Computed values

* unsupported 6-cation-layer (100) slab cleaved from ferroelectric o-ZrO2 (Pca21), polarization axis c, 1×2 in-plane supercell, no surface passivation, 1 Zr replaced by Mg plus 1 O vacancy per 51 Å², substitution one cation layer below the outermost: LDA on r2SCAN+rVV10 geometries (remark: not checked against measurements) E_sol(Mg), rock-salt MgO consumed, monoclinic ZrO2 released 0.662 eV per Mg, change in E_vac(dopant side) − E_vac(far side) due to doping 0.16 eV